Simulation summary

Q: What does DFT (r2SCAN) give for Al3BS6 (space group P63) (anion: S)?
A: The reaction energy for hydrolysis to H2S is -1.32 eV per H₂O.